First-principles data

Q: What does r2SCAN+rVV10 give for a gain peak (mostly the O-H stretch of hydrogen-bonded OH bonded to Si) in the infrared difference spectrum (after less before, reacting groups only, field normal to the surface, 20 cm-1 line width) of the step O-HfCl2(OH)* + H2O → O-HfCl(OH)2* + HCl (earlier: HfCl4 binds at O-H and loses Cl as HCl, then H2O replaces the grafted group's Cl with OH, releasing HCl) on α-cristobalite SiO2(101) surface with 4.9 single silanol groups per nm² (1.6 nm² supercell) (remark: not checked against measurements; the product may have lower forms)?
A: The increase in IIR per cell, reported as one line of the same peak amplitude is 280 km/mol.

Task: estimate the r2SCAN+rVV10 result for a gain peak (mostly the bend of OH bonded to Ga and In) in the infrared difference spectrum (after less before, reacting groups only, field normal to the surface, 20 cm-1 line width) of the step O-H* + O-AlCl2* → (O)2AlCl* + HCl (earlier: AlCl3 monomer binds at O-H and loses Cl as HCl) on amorphous InGaZnO4 with 6.9 OH/nm² (1.2 nm² supercell) (remark: not checked against measurements; one small patch, and a learned potential made the glass; other bonds also changed, which the equation doesn't show; the product may have lower forms).
Answer: increase in IIR per cell, reported as one line of the same peak amplitude 2.6 km/mol

Task: estimate the r2SCAN+rVV10 result for a gain peak (mostly the Ge-H stretch of GeH bonded to two Ge) in the infrared difference spectrum (after less before, reacting groups only, field normal to the surface, 20 cm-1 line width) of the step GeH3* → GeH* + H2(g) (at two bonded surface atoms (Ge-GeH3 and Ge-H)) on Ge(110) covered with hydrogen except at the reacting site (1.4 nm² supercell) (remark: not checked against measurements; the product may have lower forms).
Answer: increase in IIR per cell, reported as one line of the same peak amplitude 6.5 km/mol

Task: estimate the r2SCAN+rVV10 result for a gain peak (mostly the C-H stretch of CH2 bonded to three Mo) in the infrared difference spectrum (after less before, reacting groups only, field normal to the surface, 20 cm-1 line width) of the step Me* → CH2* + H* (earlier: Me is adsorbed alone) on bare Mo(110) (1.1 nm² cell) (remark: not checked against measurements; the product may have lower forms).
Answer: increase in IIR per cell, reported as one line of the same peak amplitude 1.8 km/mol

Q: What does r2SCAN+rVV10 give for a gain peak (mostly the umbrella of CH3 bonded to Al) in the infrared difference spectrum (after less before, reacting groups only, field normal to the surface, 20 cm-1 line width) of the step Si-H* + AlMe3 → Si-AlMe2* + CH4 on Si(100)-(2×1):H with one H bonded to each Si of every dimer (1.2 nm² supercell) (remark: not checked against measurements; the product may have lower forms)?
A: The increase in IIR per cell, reported as one line of the same peak amplitude is 7.1 km/mol.